First-principles data

Formula & Symmetry & Method & Mean atomic volume [Å³ per atom] \\
\hline
MoSe3 & Amm2, No. 38 & r²SCAN+D4 & 26.3 \\